Crystal; Space group; Functional; Atomic volume [Å³/atom]
CoPt3O6; Cmmm; r2SCAN+U; 11.2